In3GaSe3S in P3m1, substitutional Sb on the Se site (site 1 of 3), 1 in 12 by PBE+D3(BJ) (remark: doubtful) -> substitution energy 2.04 eV
GaSe (gallium monoselenide) in P-6m2, substitutional Ge on the Ga site (site 1 of 2), 25% Ge by PBE+D3(BJ) -> lattice constant a 3.824 Å, lattice constant c 15.94 Å, mean distance from the doped site to its 4 nearest neighbours 2.538 Å, change in volume per atom 3.255 %
Cs3KPt2C4 in P3m1 by PBE -> shear modulus (Hill average) 14.17 GPa, Young's modulus (Hill average) 37.36 GPa, highest zone-centre vibration of the computed cell 1823 cm⁻¹
Hf2Zr2N3 in R3m, W substituting for Hf (6-fold site), 1 in 8 by SevenNet-0 (machine-learned potential) -> substitution energy 4.33 eV
R8 elemental silicon in R-3, (10-10)-oriented surface, 6.1 Å film, hydrogen-capped by PET-OMat-S (machine-learned potential) -> surface energy relative to the bulk and H2 molecules 0.007 J/m²
In3SbBi2 in P3m1 by revPBE -> bulk modulus 30 GPa
Cd6TeSSe4 in Cm by PET-MAD-S 1.6 (machine-learned potential) -> bulk modulus 47 GPa
Ga2Al2GeO8 in C2/m by PBEsol -> formation energy -2.34 eV per atom
cubic gallium mononitride, (110)-oriented surface, 6.3 Å film by Stillinger-Weber (force field) -> surface energy 2.42 J/m²
Cu3Al2 in C2/m, (001)-oriented surface, 4.2 Å film by PBE+D3(BJ) -> density of states within about 0.2 eV of the Fermi level 0.455 states/eV per atom
InAlP2 in P-4m2, neutral Al vacancy defect, 32-atom cell by PBEsol (remark: doubtful) -> net spin moment of the cell 0.432 μB, largest spin moment on one atom 0.027 μB
hcp rhenium in P63/mmc, (11-20)-oriented surface, 5.5 Å film by PBEsol -> density of states within about 0.2 eV of the Fermi level 0.977 states/eV per atom